{"compound": "the reaction O2* → 2 O* on Rh(211) precovered with 2.8 CH2CHCH2 per nm²", "system": "1.07 nm² cell", "method": "harmonic transition-state theory on rev-vdW-DF2", "remark": "this method missed its lab check on clean surfaces' barriers; any barrier to entering the layer is left out", "log10 of the reactive sticking coefficient at 300 °C, neglecting site blocking by the layer": 0.0}
{"compound": "elementary step W(CH₃)₆* → W(CH₂)(CH₃)₅* + H* on Si-terminated WSi₂(112) (tetragonal phase) at an initial H* coverage of 7.2 nm⁻²", "system": "1.24 nm² cell", "method": "harmonic transition-state theory on RPBE//rev-vdW-DF2", "remark": "any barrier to entering the layer is left out; only an estimate, as no saddle converged; may be too fast, as any rise to the separated fragments isn't counted", "log10 of the reactive sticking coefficient at 300 °C, neglecting site blocking by the layer": -18.4}
{"compound": "reaction Co(iPr-dad)2* → Co(CH3CH(CH3)NCHCNCH(CH3)CH3)(iPr-dad)* + H* on Co/Si-terminated CoSi(100) precovered with 5.1 Cl per nm²", "system": "1.56 nm² cell, iPr-dad: 1,4-diisopropyl-1,4-diazabutadiene", "method": "harmonic transition-state theory on r2SCAN+rVV10//rev-vdW-DF2", "remark": "the same calculation in rev-vdW-DF2 missed its lab check on clean surfaces' barriers; the barrier may be far too high, as the path may not begin at the reactant's lowest pose; the energy of spin polarization is rev-vdW-DF2's; any barrier to entering the layer is left out; the slab's lower magnetic state isn't used; may be too fast, as any rise to the separated fragments isn't counted", "log10 of the reactive sticking coefficient at 300 °C, neglecting site blocking by the layer": -1.1}
{"compound": "AlI₃* → AlI₂* + I* on Rh-precovered Al/Rh-terminated RhAl(110) (15.8 Rh/nm²)", "system": "1.01 nm² cell", "method": "harmonic transition-state theory on optB88-vdW//rev-vdW-DF2", "remark": "the same calculation in rev-vdW-DF2 missed its lab check on clean surfaces' barriers; the surface itself rearranges; may be too fast, as any rise to the separated fragments isn't counted", "log10 γ at 300 °C, γ = reaction probability per gas-surface collision": 0.0}
{"compound": "the reaction Ir(MeCp)(chd)* → Ir(cyclo[CH2CHCHCHCHCH])(MeCp)* + H* on Ir(211) precovered with 7.7 O per nm²", "system": "1.82 nm² cell, chd: 1,3-cyclohexadiene", "method": "harmonic transition-state theory on rev-vdW-DF2", "remark": "this method missed its lab check on clean surfaces' barriers; the barrier may be far too high, as the path may not begin at the reactant's lowest pose; may be too fast, as any rise to the separated fragments isn't counted", "log10 of the reactive sticking coefficient at 300 °C, neglecting site blocking by the layer": 0.0}
{"compound": "the reaction Ru(Me-amd)2(CO)2* → Ru(Me-amd)(CO)2* + Me-amd* on Ru(10-15) precovered with 10.6 B per nm²", "system": "1.69 nm² cell, Me-amd: N,N'-dimethylacetamidinate", "method": "harmonic transition-state theory on optB88-vdW//rev-vdW-DF2", "remark": "the same calculation in rev-vdW-DF2 missed its lab check on clean surfaces' barriers; the surface itself rearranges; the search may have missed a lower arrangement of the layer; only an estimate, as no saddle converged; may be too fast, as any rise to the separated fragments isn't counted", "log10 γ at 300 °C, γ = reaction probability per gas-surface collision": 0.0}
{"compound": "surface reaction CH₃CH₂I_ads → C₂H₅_ads + I_ads on Mo(110) with 4.5 × 10¹⁴ cm⁻² of preadsorbed N(CH₃)₂", "system": "1.12 nm² cell", "method": "harmonic transition-state theory on optB88-vdW//rev-vdW-DF2", "remark": "the same calculation in rev-vdW-DF2 missed its lab check on clean surfaces' barriers; the layer rearranges into a higher form than its reference, and a lower one may exist; the barrier may be too low, as DFT didn't follow the whole path; any barrier to entering the layer is left out", "log10 of the reactive sticking coefficient at 300 °C, neglecting site blocking by the layer": 0.0}
{"compound": "the reaction Ni(iPr-amd)2* → Ni(iPr-amd)* + iPr-amd* on Ni/Si-terminated NiSi(111) precovered with 1.3 N(CH3)2 per nm²", "system": "1.54 nm² cell, iPr-amd: N,N'-diisopropylacetamidinate", "method": "harmonic transition-state theory on rev-vdW-DF2", "remark": "this method missed its lab check on clean surfaces' barriers; the surface itself rearranges; the layer rearranges into a higher form than its reference, and a lower one may exist; DFT didn't follow the whole path; may be too fast, as any rise to the separated fragments isn't counted", "log10 of the reactive sticking coefficient at 300 °C, neglecting site blocking by the layer": 0.0}
{"compound": "reaction AlI3* → AlI2* + I* on Al-terminated γ-TiAl(110) precovered with 8.8 Cl per nm²", "system": "1.37 nm² cell", "method": "harmonic transition-state theory on RPBE//rev-vdW-DF2", "remark": "the layer has a lower arrangement that the search missed; the surface itself rearranges; the layer rearranges into a higher form than its reference, and a lower one may exist; the search may have missed a lower arrangement of the layer; may include a further rebuilding of the surface; the layer is metastable; any barrier to entering the layer is left out; may be too fast, as any rise to the separated fragments isn't counted", "log10 of the reactive sticking coefficient at 300 °C, neglecting site blocking by the layer": -8.6}
{"compound": "Si₃H₈(a) → SiH₃SiHSiH₃(a) + H(a) on Si-terminated t-MoSi₂(112) predosed to a coverage of 14.5 F atoms/nm²", "system": "1.24 nm² cell", "method": "harmonic transition-state theory on RPBE//rev-vdW-DF2", "remark": "the layer has a lower arrangement that the search missed; the surface itself rearranges; counts from the reactant's rearranged layer; may include a further rebuilding of the surface", "log10 of the reactive sticking coefficient at 300 °C, neglecting site blocking by the layer": -22.6}
{"compound": "the reaction NbBr5* → NbBr4* + Br* on Si-terminated NbSi2(10-12) precovered with 16.9 Nb per nm²", "system": "1.53 nm² cell", "method": "harmonic transition-state theory on r2SCAN+rVV10//rev-vdW-DF2", "remark": "the same calculation in rev-vdW-DF2 missed its lab check on clean surfaces' barriers; the surface itself rearranges; counts from the reactant's rearranged layer; the layer is metastable; only an estimate, as no saddle converged; may be too fast, as any rise to the separated fragments isn't counted", "log10 γ at 300 °C, γ = reaction probability per gas-surface collision": 0.0}
{"compound": "reaction Sc(Me-amd)Cp2* → ScCp2* + Me-amd* on Al/Sc-terminated Al3Sc(111) precovered with 6.9 H per nm²", "system": "2.03 nm² cell, Me-amd: N,N'-dimethylacetamidinate", "method": "harmonic transition-state theory on optB88-vdW//rev-vdW-DF2", "remark": "the same calculation in rev-vdW-DF2 missed its lab check on clean surfaces' barriers; the search may have missed a lower arrangement of the layer; any barrier to entering the layer is left out; only an estimate, as no saddle converged; may be too fast, as any rise to the separated fragments isn't counted; further bonds break past the saddle", "log10 of the reactive sticking coefficient at 300 °C, neglecting site blocking by the layer": -8.2}
{"compound": "reaction Ni(iPr-dad)2* → Ni(iPr-dad)* + iPr-dad* on Al/Ni-terminated NiAl(110) precovered with 4.9 C2H5 per nm²", "system": "1.64 nm² cell, iPr-dad: 1,4-diisopropyl-1,4-diazabutadiene", "method": "harmonic transition-state theory on RPBE//rev-vdW-DF2", "remark": "a lower path may have been missed; may be too fast, as any rise to the separated fragments isn't counted", "log10 of the reactive sticking coefficient at 300 °C, neglecting site blocking by the layer": -33.7}
{"compound": "the reaction SiH3CH3* → SiH2CH3* + H* on Si-terminated C54-TiSi2(111) precovered with 1.7 C6H6 per nm²", "system": "1.82 nm² cell", "method": "harmonic transition-state theory on r2SCAN+rVV10//rev-vdW-DF2", "remark": "the same calculation in rev-vdW-DF2 missed its lab check on clean surfaces' barriers; any barrier to entering the layer is left out", "log10 of the reactive sticking coefficient at 300 °C, neglecting site blocking by the layer": -0.5}
{"compound": "decomposition of SiCl₂* to SiCl* + Cl* over silicon-terminated Mo₃Si(110) with preadsorbed nitrogen (14.8 atoms/nm²)", "system": "1.35 nm² cell", "method": "harmonic transition-state theory on r2SCAN+rVV10//rev-vdW-DF2", "remark": "the same calculation in rev-vdW-DF2 missed its lab check on clean surfaces' barriers; the layer has a lower arrangement that the search missed; the surface itself rearranges; may include a further rebuilding of the surface; any barrier to entering the layer is left out", "log10 of the reactive sticking coefficient at 300 °C, neglecting site blocking by the layer": 0.0}
{"compound": "reaction RuF₅* → RuF₄* + F* on Al-terminated RuAl(100) precovered with 4.7 C₂H₅ per nm²", "system": "1.07 nm² cell", "method": "harmonic transition-state theory on r2SCAN+rVV10//rev-vdW-DF2", "remark": "the same calculation in rev-vdW-DF2 missed its lab check on clean surfaces' barriers; the layer rearranges into a higher form than its reference, and a lower one may exist; may be too fast, as any rise to the separated fragments isn't counted", "log10 of the reactive sticking coefficient at 300 °C, neglecting site blocking by the layer": 0.0}